DFT results

Crystal & Space group & Theory & Result \\
\hline
Ni2VO4F & C2/c & r²SCAN+U & ρ_calc 4.46 g/cm3; energy relative to competing phases 76 meV per atom \\
Ag6BiLi11NaSb5 & Pmm2 & Meep, on r²SCAN with the gap of HSE06 & WGP extinction ratio at 365 nm 63.4 dB; transmittance of the wire-grid polariser at a wavelength of 365 nm 57 % \\